Ga₃In₃PSb₅ (Pm), under uniaxial strain of +2.4% in the [001] direction / GGA-PBEsol / energy relative to the unstrained cell 4.444 meV/atom / uniaxial stress, positive in tension 2.023 GPa
intermetallic Ag₃Cu₂NiSn₂ (R3m) / WC (remark: doubtful: it includes the strain energy of another functional's geometry) / formation energy 0.03 eV/atom
Br₈C₁₀N₂ (P2₁/c), external pressure of 1 GPa / r2SCAN+D3(BJ)-ATM / theoretical band gap 2.49 eV
SnSe2 (R-3m) / r2SCAN+D3(BJ) / density 5.828 g/cm³ / mean distance to the nearest neighbour 2.713 Å / lattice constant a 3.826 Å / lattice constant c 37.31 Å / mean distance from the Sn site to its 6 nearest neighbours 2.713 Å; vs lab value: SnSe2 (trigonal, P-3m1): density = 6.01 g/cm³
ordered PuSe₀.₂₅S₀.₇₅ (Pm-3m), +1.6% isotropic strain within the (001) plane / HSEsol / largest spin moment on one atom 5.145 μB
Ag₂CaS₄Si (Pmn2₁) / TASK / theoretical band gap 3.44 eV
NbTiMoS₆ (niobium titanium molybdenum sulfide) (P3m1) / r2SCAN+D3(BJ) / lattice constant a 3.276 Å / lattice constant c 18.08 Å / density 4.240 g/cm³ / mean distance to the nearest neighbour 2.433 Å / shortest distance from Ti to its first shell of neighbours 2.417 Å / longest distance from Ti to its first shell of neighbours 2.418 Å
intermetallic Ta₂MnAu₉ (P4/mmm) / HSE06 / net magnetic moment 0.78 μB/atom